Within MS-B86bl, Zr₄P₂Se₃S (space group Pm, no. 6) (ε_[100] = -0.75%, uniaxial) (remark: doubtful) is found to have a density of states N(E) averaged over approximately EF ± 0.2 eV of 0.336 states/eV per atom.
AlAuS₂ (space group P2/c, no. 13) (ε_[001] = +1.5%, uniaxial) was studied in PET-OMat-S+D3(BJ) (machine-learned potential) (remark: without LO-TO splitting), where its highest Γ-point phonon frequency equals 437 cm^-1.